Cd4Zn2S3Te3 [P1], neutral S vacancy (next to 3 Cd and 1 Zn), 24-atom cell, from the pure elements | LDA (remark: doubtful: it includes the strain energy of another functional's geometry) | ΔE_f: 3.24 eV
CaPt₂Zn [#12], Hᵢ[0] defect, relative to the pure elements, supercell of 36 atoms | PBEsol (remark: doubtful: it relaxed to a cell whose proportions differ from the given one's by over 8%) | ΔE_f: 0.03 eV